First-principles data

We ran r²SCAN+rVV10 on the removal of one surface atom as H2O(g) on HF-exposed hydroxylated wurtzite ZnO(0001) surface (initially 5.6 bridging OH per nm², 5.5 HF per nm² adsorbed) (in-plane supercell area: 1.08 nm2) (remark: not checked against measurements; a rebuilt layer, which a real surface needn't reach; an upper bound; the polar slab has an unscreened field) and found that its E_removal (easiest site found, any ligands from the surface) is 1.35 eV.